{"compound": "HfNbCN", "space_group": "P3m1", "method": "GGA-PBE", "density [g/cm³]": 10.73, "mean distance to the nearest neighbour [Å]": 2.239, "lattice constant a [Å]": 3.127, "lattice constant c [Å]": 5.435, "mean distance from the Nb site to its 6 nearest neighbours [Å]": 2.239}